Calculated properties

rock-salt rubidium fluoride was studied in HSE06@PBE, where its calculated band gap equals 7.6 eV. Experiment gives it a band gap of 10.3 eV (rock salt, mostly low-temperature values).